Simulation summary

We ran rev-vdW-DF2 on COOH* dissociation into CO* and OH* on Ru(0001) (remark: not checked against measurements) and found that its reaction energy (each species adsorbed separately) is -0.81 eV.

We ran rev-vdW-DF2//r²SCAN+rVV10 on the reaction MoO2Cl2 → MoO2Cl* + Cl* at a full inhibitor layer of N,N-dimethylaniline (bound by PhNMe2 → C8H10N* + ½ H2; 2.0 per nm²) on bare Mo(110) surface (A = 1.54 nm² per cell) (remark: not checked against measurements) and found that its reaction energy (from the separated reactants to the adsorbed products) is -1.75 eV.